formula  space group  case  method  remark  surface energy [J/m2]
MgHf2Zr  P4mm  (110) surface, 4.4 Å film  r2SCAN+SOC  doubtful: it includes the strain energy of another functional's geometry  1.53
CsKAgSb  Ama2  (110) surface, 12.8 Å film  DFT (PBEsol)  -  0.49
Fe3B  Pnma, #62  (010) surface plane, 16.3-Å-thick slab  HSE06 hybrid DFT  doubtful: it includes the strain energy of another functional's geometry  2.41
Cs2RbI3  Immm, #71  (100) surface plane, 8.0-Å-thick slab  SevenNet-0 (machine-learned potential)  -  0.12